Computed values

* HfO2 (amorphous, 6.7 surface OH per nm²), surface O atom (bonded to H and Hf, and to In of the adsorbate; 2.1 Å below the adsorbate-free surface's top heavy atom; one of 2 alike) beside intact adsorbed InCl3, θ = 0.84 nm⁻²: r2SCAN ΔSCF on r2SCAN+rVV10 geometries (remark: its lab check passed, but had no case like this; one small patch, and a learned potential made the glass) core-level O 1s binding energy (from the vacuum level of the adsorbate-free surface, calibrated to one measured line) 536.20 eV, core-level O 1s binding-energy shift (relative to the substrate's own line) 1.85 eV, initial-state part of the O 1s shift (relative to the substrate's own line) 0.97 eV, final-state (screening) part of the O 1s shift (relative to the substrate's own line) 0.88 eV
* pristine TiN (100) facet, O atom (in CO; bonded to C) of the adsorbed product of the step CCTBA → CO* + C11H10Co2O5* (CCTBA dissociates at its Co-C bond), θ = 0.86 nm⁻²: r2SCAN ΔSCF on r2SCAN+rVV10 geometries (remark: its lab check passed, but had no case like this; the product may have lower forms) core-level O 1s binding energy (from the Fermi level, calibrated to one measured line) 533.26 eV